Computed values

| Crystal | Space group | Case | Method | Remark | Result |
|---|---|---|---|---|---|
| H adatom defect on a suspended 1T-SnSe2 monolayer | - | - | rev-vdW-DF2 | - | q at E_F = E_VBM + E_g/2 1 e |
| a single Ru adatom at a B step (with a triangular microfacet), with Co in every third site of its edge, of Ru(0001) | - | - | PBEsol | functionals disagree on its spin; the added element's arrangement is assumed | relative energy of the lower-edge step site (terrace = 0) -0.620 eV |
| reaction of adsorbed NH3 with adsorbed I to form adsorbed NH2 and adsorbed HI on the Al-terminated (110) facet of Al3Ti | - | - | harmonic transition-state theory on rev-vdW-DF2 | this method missed its lab check on barriers; a lower minimum lies just before the saddle | log10 of the forward reaction rate per site in s⁻¹ at unit coverages and 200 °C -1.8; log10 of the forward reaction rate per site in s⁻¹ at unit coverages and 300 °C 0.5; log10 of the forward reaction rate per site in s⁻¹ at unit coverages and 400 °C 2.2 |
| bare Co(0001) substrate | - | ordered monolayer of the carboxylic acid C9H18O2 (R-COOH → RCOO* + ½ H2, R = octyl), 5.44 molecules per nm², 2 per cell | rev-vdW-DF2 | this kind of calculation missed its lab check; such changes were mostly too negative | overlayer-induced change in work function ΔW -1.62 eV |
| gas-phase reaction Si(CH3)3(OCH(CH2N(CH3)2)(CH3)) → CH3N(CH3)CH2CHCH2 + Si(CH3)3(OH) | - | - | r2SCAN+rVV10//PBE0-D3(BJ) | the same calculation in ωB97M-V missed its lab check on main-group barriers | activation enthalpy at 298 K (one step) 240.6 kJ/mol |
| Cu(cyclo[CCHCHCHCH])(P(CH3)3) adsorbed on Al-terminated θ-CuAl2(001) | - | - | rev-vdW-DF2 | some starts fell apart, so it may be short-lived | shortest bond from adsorbate Cu to surface Cu 2.47 Å; nearest surface Al distance from adsorbate Cu 2.49 Å; nearest surface Al distance from adsorbate C 2.11 Å; adsorbate Cu–P bond length 2.23 Å; adsorbate C–P bond length 1.83 Å; adsorbate Cu–C bond length 2.10 Å |
| Σ51 (551)[1-10] symmetric tilt grain boundary in bcc W | - | - | r2SCAN | - | min. W-W interatomic distance, d_min 2.44 Å |
| cleavage of the SiH-Si backbond by HF2⁻ in water at a corner of the H-capped Si10 cage model of Si(111) | - | 3 further explicit waters, etchant at 1 mol/L, associative path | LC-ωPBE-D3(BJ)/SMD//B3LYP-D4 | this method missed its lab check; the change with temperature is unreliable; a lower path may exist | log10 of the reaction rate per bond in 1/s from the Eyring equation at 80 °C with 1 M etchant -8.9 |
| Si(111), with one H on each top Si atom | - | etch step (*Si)Si(OH)3 + H2O(g) → *SiH + Si(OH)4(g) (H2O breaking the last Si-Si back bond), 1.15 nm² cell | rev-vdW-DF2//r2SCAN+rVV10 | r2SCAN+rVV10 missed its lab check on barriers; the reference surface relaxed to a lower form | activation energy from the adsorbed state 1.39 eV; E_TS relative to the separated reactants 0.93 eV; transition-state energy relative to the adsorbed products 1.91 eV |
| gas-phase dissociation HfCl3(acac) → HfCl3 + acac | - | acac: acetylacetonato | ωB97M-V//ωB97X-D3(BJ) | not checked against measurements | energy required to break the bond at T = 0 K 5.59 eV |
| reaction Mo((CH3)3CN)2(N(CH3)2)2* → Mo((CH3)3CN)2(CH3NCH2)(N(CH3)2)* + H* on Mo(110) precovered with 4.6 NH per nm² | - | 1.75 nm² cell | harmonic transition-state theory on RPBE//rev-vdW-DF2 | may be too fast, as any rise to the separated fragments isn't counted | common logarithm of the reaction probability per surface collision from the gas phase at 300 °C, layer blocking not included -23.3 |
| wurtzite AlN | P63mc | Ge on Al's site, net spin 1 μB at charge 0 and 0 μB at charge -1 | HSE06 | one charge is never the lowest (negative U); one vibration describes it poorly; such values missed their lab check | electron–phonon coupling strength (Huang–Rhys factor) in charge state 0, from the geometry of charge state -1 33; accepting-mode phonon energy ħΩ for charge state 0, along the 0/-1 configuration coordinate 39 meV; electron–phonon coupling strength (Huang–Rhys factor) in charge state -1, from the geometry of charge state 0 29; accepting-mode phonon energy ħΩ for charge state -1, along the 0/-1 configuration coordinate 54 meV; emission FWHM at 0 K for hole capture in charge state -1 0.51 eV |
| S on W's site in free-standing monolayer WS2 (2H) under 2% biaxial tension | - | - | rev-vdW-DF2 | - | q at E_F = E_VBM + E_g/2 0.00 e |
| diamond-cubic Ge (Fd-3m) with 3.12% of its atoms replaced by B (1.4×10²¹ cm⁻³) | - | periodic array of neutral dopants, at the undoped r2SCAN lattice, no spin-orbit coupling, conduction band edge taken at L | TASK on r2SCAN geometries | the same calculation in HSE06 missed its lab check | increase in the absorption threshold energy on adding the same number of holes to the undoped host in jellium 0.988 eV; optical mass of the pristine host at the same hole density with compensating jellium 0.299 m₀; unscreened intraband plasma energy ħω_p of the undoped host cell charged with an equal number of holes in jellium 2.51 eV |
| amorphous SiO2 film surface with an areal OH density of 4.1/nm² | - | reaction O-H* + HfCp2Me2 → O-Hf(C5H5)2Me* + CH4 (HfCp2Me2 = bis(cyclopentadienyl)dimethylhafnium) at a full inhibitor layer of bis(dimethylamino)dimethylsilane (bound by SiMe2(NMe2)2 + H* → SiC4H12N* + C2H7N; 2.1 per nm²), 1.45 nm² cell, gas at 10 Pa | transition-state theory on HSE06-D3(BJ)//r2SCAN+rVV10 | not checked against measurements; one patch of a glass that a learned potential made; the slab has a lower form; with estimated vibrations | log₁₀ of the net reaction rate per surface site (s⁻¹) at 150 °C, side reactions ignored -12.3; log₁₀ of the net reaction rate per surface site (s⁻¹) at 250 °C, side reactions ignored -10.4; log₁₀ of the net reaction rate per surface site (s⁻¹) at 350 °C, side reactions ignored -9.1 |
| a free-standing (001) film of 4 cation layers cut from β (C2/m) Ga2O3 | - | indexed on a 12.2 × 3.0 × 5.8 Å cell, bare | r2SCAN+rVV10 | not checked against measurements; it may have no barrier to the lower form; only metastable | ECN of cation layer 1 from the higher-vacuum-level face 4.1; ECN of cation layer 2 from the higher-vacuum-level face 4.9; ECN of cation layer 3 from the higher-vacuum-level face 4.9; ECN of cation layer 4 from the higher-vacuum-level face 4.0 |
| amorphous TiO2 film surface with an areal OH density of 4.1/nm² | - | reaction [C5H6N]* + Ru(tmm)(CO)3 → [C5H6N]Ru(tmm)(CO)2* + CO (Ru(tmm)(CO)3 = tricarbonyl(trimethylenemethane)ruthenium) at a full inhibitor layer of pyridine (bound by pyridine + H* → C5H6N*; 1.4 per nm²), 1.46 nm² cell | HSE06-D3(BJ)//r2SCAN+rVV10 | not checked against measurements; from a constrained structure, not a true saddle; one patch of a glass that a learned potential made; the reference layer relaxed to a lower form | apparent activation energy relative to the separated reactants 1.86 eV; activation barrier from the adsorbed state 2.70 eV |
| gaseous CrCl2 | - | name: chromium dichloride | ωB97X-D3(BJ) | - | distance from central Cr to ligand Cl 2.177 Å; Cl–Cr–Cl angle 144 deg |
| shorted parallel-plate capacitor made of (0001)-oriented WZ AlN and (100)-oriented, oxygen-terminated IrO2 electrodes | - | 8 cation planes thick, rutile IrO2 strained to fit the film, single domain | PBEsol with a finer k-mesh on r2SCAN+rVV10 geometries | the same calculation in r2SCAN+rVV10 missed its lab check; an electrode reconstructed; an interface reacted; includes any change in the interface's bonding | change in electron Schottky barrier height on polarization reversal (P away from minus toward the electrode) 0.23 eV |
| the reaction HfNCl* → HfN* + Cl* on Hf/N-terminated HfN(100) | - | - | r2SCAN+rVV10//rev-vdW-DF2 | the same calculation in rev-vdW-DF2 missed its lab check; the program warned about an electronic state | transition-state energy relative to the adsorbed reactant 0.73 eV |
| tetragonal barium titanate | P4mm, No. 99 | Zn substituting for Ba | r2SCAN with HSE06 band edges + a polaron self-interaction correction | the perfect host is probably unstable at 0 K; not converged with the cell's size; may be too deep; the host's gap is unsure; the carriers probably lie mostly on the host's atoms | (0/+) defect level above the top of the valence band 0.58 eV; donor ionization energy (0/+) 2.73 eV |
| a C dangling bond (backed by three Si) with B in place of the C near the interface of SiO2 on the polar faces of 4H-SiC | - | 0.9 Å into the 4H-SiC from interface 2, the C face, (000-1), of 4H-SiC against SiO2 | HSE06 | one site in one model | M_tot (spin) for charge state +1 1 Bohr magnetons; nearest-neighbor distance of the B atom, to Si, charge state +1 1.922 Å; q_IAO(B), charge state +1 -0.44 e; largest atomic Hirshfeld spin population, on B, charge state +1 0.18 Bohr magnetons |
| pristine TiN(100) | - | reaction Mo(MeCp)(CO)2(NO) → O* + C8H7MoNO2* (Mo(MeCp)(CO)2(NO) = dicarbonyl(methylcyclopentadienyl)(nitrosyl)molybdenum) at a full inhibitor layer of acetylacetone (enol) (bound by Hacac → C5H7O2* + ½ H2; 3.4 per nm²), 1.78 nm² cell, gas at 10 Pa | transition-state theory on r2SCAN+rVV10 | not checked against measurements; a product has no bond to the surface, and might desorb; its electronic state is in doubt; with estimated vibrations | log₁₀ of the net reaction rate per surface site (s⁻¹) at 150 °C, side reactions ignored -18.5; log₁₀ of the net reaction rate per surface site (s⁻¹) at 250 °C, side reactions ignored -15.7; log₁₀ of the net reaction rate per surface site (s⁻¹) at 350 °C, side reactions ignored -13.7 |
| short-circuited Al(111)/wurtzite AlN(0001)/Al(111) capacitor | - | 10 cation planes thick, fcc Al strained to fit the film, abrupt single-domain model | HSE06 band edges on the r2SCAN+rVV10 line-up | this method missed its lab check; an electrode reconstructed | n-type SBH (polarization away from the interface) 2.34 eV; φ_Bn at the interface where P points from the film into the electrode 2.43 eV; depth of the valence-band maximum below the electrode Fermi level (P away from the interface) 3.33 eV; φ_Bp at the interface where P points from the film into the electrode 3.24 eV |
| dissociative (e,2e) reaction of gas-phase IrF(CO) leading to neutral Ir(CO) and the F⁺ ion | - | - | CCSD(T)//ωB97X-D3(BJ) | not checked against measurements | thermochemical threshold at 0 K 21.41 eV |
| 4H-SiC | P63mc | Al on C's site, on the 2b site with 4 Si neighbours at a mean 1.88 Å | r2SCAN | this charge state isn't settled | d_min(Al–Si), q = +2 2.25 Å; off-centre displacement of the Al atom at charge +2 0.01 Å; d_min(Al–Si), q = +1 2.17 Å; off-centre displacement of the Al atom at charge +1 0.06 Å; d_min(Al–Si), q = -1 2.16 Å; off-centre displacement of the Al atom at charge -1 0.01 Å |
| gallium nitride | - | Ge substituting for N, net spin 1 μB at charge 0 and 0 μB at charge -1 | HISS | such values missed their lab check | E_rel (q = 0, from the q = -1 geometry) 0.58 eV; electron–phonon coupling strength (Huang–Rhys factor) in charge state 0, from the geometry of charge state -1 13; accepting-mode phonon energy ħΩ for charge state 0, along the 0/-1 configuration coordinate 39 meV; E_rel (q = -1, from the q = 0 geometry) 0.63 eV; electron–phonon coupling strength (Huang–Rhys factor) in charge state -1, from the geometry of charge state 0 13; accepting-mode phonon energy ħΩ for charge state -1, along the 0/-1 configuration coordinate 42 meV |
| bare Cu(111) substrate | - | ordered monolayer of the carboxylic acid C13H23F3O2 (R-COOH → RCOO* + ½ H2, R = 12,12,12-trifluorododecyl) | rev-vdW-DF2 | this kind of calculation missed its lab check | SAM packing density with the lowest energy per adsorbate (3.04 vs 3.64 vs 4.55) 4.55 molecules/nm² |
| zinc-blende SiGe | F-43m | Rh on Si's site, an ordered alloy, net spin 0 μB at charge +1 and 1 μB at charge 0 | r2SCAN | the same atoms are lower as another defect; such values missed their lab check | emission FWHM at 0 K for hole capture in charge state 0 0.09 eV |
| single interstitial La atom in a-InGaZnO4 | - | charge +3, Fermi level at mid-gap, mean over cells' lowest sites | PBEsol on r2SCAN geometries | not checked against measurements; a learned potential made the glass | formation energy in the La-rich limit (bulk La reference) -7.98 eV; solution energy relative to a free lanthanum atom -12.72 eV |
| amorphous Al2O3 film surface with an areal OH density of 7.2/nm² | - | reaction Mo(MeCp)(CO)2(NO) → Mo(MeCp)(CO)(NO)* + CO (Mo(MeCp)(CO)2(NO) = dicarbonyl(methylcyclopentadienyl)(nitrosyl)molybdenum) at a full inhibitor layer of acetylacetone (enol) (bound by Hacac + OH* → C5H7O2* + H2O; 3.6 per nm²), less one molecule per cell,, 1.11 nm² cell, gas at 10 Pa | transition-state theory on rev-vdW-DF2//r2SCAN+rVV10 | not checked against measurements; one patch of a glass that a learned potential made; the slab has a lower form; with estimated vibrations | log₁₀ of the net reaction rate per surface site (s⁻¹) at 150 °C, side reactions ignored -23.6; log₁₀ of the net reaction rate per surface site (s⁻¹) at 250 °C, side reactions ignored -19.6; log₁₀ of the net reaction rate per surface site (s⁻¹) at 350 °C, side reactions ignored -16.9 |
| SiH3OC(CH3)(CHC(CH3)(O))* → acac* + SiH3* on Ni/Si-terminated NiSi(111) | - | acac: acetylacetonate | harmonic transition-state theory on r2SCAN+rVV10//rev-vdW-DF2 | the same calculation in rev-vdW-DF2 missed its lab check on barriers | log10 of the site-normalized backward rate constant in s⁻¹ at unit coverages, 300 °C 1.3; base-10 logarithm of the reactive sticking coefficient at 300 °C 0.0 |